DFT results

r²SCAN run on Mg solute atom at the [1-10]-axis Σ11 symmetric tilt CSL boundary on the (113) plane of fcc Cu, one solute atom per 0.85 nm² (remark: not checked against measurements) finished: free-surface segregation energy, ΔE_seg^FS, relative to substitutional solute in bulk Cu, for the lowest-energy site on either fracture surface (negative = segregation favored) = -0.80 eV
r²SCAN run on manganese at the coincidence-lattice interface of copper (111) with the nitrogen-terminated (0001) face of WC-type TaN, one solute atom per 0.66 nm², matched at 4:3 surface cells, rotated by 30°, TaN strained by -0.6% and -0.6% (remark: not checked against measurements; an idealized interface, with no sites tried inside the TaN; the fracture surfaces are metastable) finished: solute segregation energy to the free TaN fracture surface relative to a substitutional site in bulk Cu (negative if bound) = -1.68 eV
r²SCAN+rVV10 run on Cu(111)/double-layer graphene coincidence interface containing Bi, one solute atom per 0.66 nm², matched at 12:13 surface cells, rotated by 16.1°, graphene strained by -1.5% and -1.5% (remark: not checked against measurements; an idealized interface, with no sites tried inside the graphene) finished: free-surface segregation energy in copper, solute on the Cu fracture surface, referenced to a bulk substitutional site (negative if bound) = -2.81 eV
r²SCAN run on Sn at the Cu(111)/TiN(111) coincidence interface with N-terminated TiN, one solute atom per 0.66 nm², matched at 4:3 surface cells, rotated by 30°, TiN strained by -2.4% and -2.4% (remark: not checked against measurements; an idealized interface, with no sites tried inside the TiN) finished: free-surface segregation energy in copper, solute on the Cu fracture surface, referenced to a bulk substitutional site (negative if bound) = -1.51 eV
r²SCAN run on Mn solute at the CSL-matched Cu(111)‖W(110) interface, one solute atom per 1.11 nm², matched at 10:8 surface cells, rotated by 5.3°, W strained by -0.3% and -2.3% (remark: not checked against measurements; an idealized interface, with no sites tried inside the W; the conductor would break within itself first) finished: free-surface segregation energy in copper, solute on the Cu fracture surface, referenced to a bulk substitutional site (negative if bound) = -0.13 eV
r²SCAN run on interfacial Zr in the Cu(111)/SiO2(0001) coincidence interface (crystalline SiO2, α-quartz structure, O-terminated), one solute atom per 0.66 nm², matched at 4:1 surface cells, rotated by 0°, SiO2 strained by 2.8% and 2.8% (remark: not checked against measurements; an idealized interface, with no sites tried inside the SiO2; the fracture surfaces are metastable; the conductor would break within itself first; the bare oxygen-rich face may have a lower form) finished: free-surface segregation energy in copper, solute on the Cu fracture surface, referenced to a bulk substitutional site (negative if bound) = -0.71 eV
r²SCAN run on Ag at the coincidence interface of Cu(111) with Ta-terminated trigonal Ta2N(0001), one solute atom per 0.72 nm², matched at 13:9 surface cells, rotated by 13.9°, Ta2N strained by -1.2% and -1.2% (remark: not checked against measurements; an idealized interface, with no sites tried inside the Ta2N; the conductor would break within itself first) finished: free-surface segregation energy in copper, solute on the Cu fracture surface, referenced to a bulk substitutional site (negative if bound) = -0.59 eV
r²SCAN run on Mn-segregated Cu(111)/wz-AlN(0001) coincidence interface, Al-terminated, one solute atom per 0.72 nm², matched at 13:9 surface cells, rotated by 13.9°, AlN strained by -2.2% and -2.2% (remark: not checked against measurements; an idealized interface, with no sites tried inside the AlN; the host has moments that may be an artifact; the conductor would break within itself first) finished: free-surface segregation energy in copper, solute on the Cu fracture surface, referenced to a bulk substitutional site (negative if bound) = -0.11 eV
r²SCAN run on Cl solute at the CSL-matched Cu(111)‖Ru(0001) interface, one solute atom per 0.72 nm², matched at 13:12 surface cells, rotated by 16.1°, Ru strained by -2.7% and -2.7% (remark: not checked against measurements; an idealized interface, with no sites tried inside the Ru; the conductor would break within itself first) finished: free-surface segregation energy in copper, solute on the Cu fracture surface, referenced to a bulk substitutional site (negative if bound) = -3.81 eV
r²SCAN run on Ru solute at the CSL-matched Cu(111)‖Ti(0001) interface, one solute atom per 0.66 nm², matched at 4:3 surface cells, rotated by 30°, Ti strained by -0.6% and -0.6% (remark: not checked against measurements; an idealized interface, with no sites tried inside the Ti; the conductor would break within itself first) finished: free-surface segregation energy in copper, solute on the Cu fracture surface, referenced to a bulk substitutional site (negative if bound) = 0.16 eV
r²SCAN run on Cl at the Cu(111)/β-Si3N4(0001) coincidence interface, one solute atom per 0.50 nm², matched at 9:1 surface cells, rotated by 0°, Si3N4 strained by -0.3% and -0.3% (remark: not checked against measurements; an idealized interface, with no sites tried inside the Si3N4; the conductor would break within itself first; the fracture surfaces are metastable) finished: free-surface segregation energy in copper, solute on the Cu fracture surface, referenced to a bulk substitutional site (negative if bound) = -4.31 eV
r²SCAN run on interfacial Bi in the Cu(111)/Al2O3(0001) coincidence interface (alpha polymorph of Al2O3, Al-terminated), one solute atom per 0.72 nm², matched at 13:4 surface cells, rotated by 13.9°, Al2O3 strained by -4.2% and -4.2% (remark: not checked against measurements; an idealized interface, with no sites tried inside the Al2O3; the cell's two interfaces act on each other across the thin layer; the fracture surfaces are metastable) finished: free-surface segregation energy in copper, solute on the Cu fracture surface, referenced to a bulk substitutional site (negative if bound) = -3.50 eV